Calculated properties

formula & system & functional & remark & result \\
\hline
parallel bilayer of CdI2-type ZnBr2 on GaSe with its upper layer shifted 7/12 of the cell's long diagonal from AbbA AbC stacking & sites lettered from the bottom, anions in capitals, strained to a common lattice, AbbA BcA is at 1/3 & r²SCAN+rVV10 & not checked against measurements & energy relative to AbbA BcA stacking 8.18 meV per unit cell; interlayer spacing between the facing atomic planes 3.378 Å; electrostatic potential step (vacuum above minus below) 77.4 mV \\
vertically stacked bilayer of SnSSe over GaSe (SnSSe ordered Se-Sn-S from below) in AbbA CaB stacking & sites lettered from the bottom, anions in capitals, strained to a common lattice & DFT (LDA) & not checked against measurements & energy relative to AbbA BcA stacking 6.22 meV per unit cell; interlayer spacing between the facing atomic planes 3.010 Å; electrostatic potential step (vacuum above minus below) -312.7 mV; interlayer shear mode of rigid layers 15.5 cm-1; interlayer breathing mode of rigid layers 26.6 cm-1 \\